First-principles data

* tetragonal MgPbSSe (No. 109), same cell size and shape as MgCdSeS: DFT-PBEsol minimum optical phonon frequency ω_min at the Γ point (imaginary modes negative) 38.81 cm^-1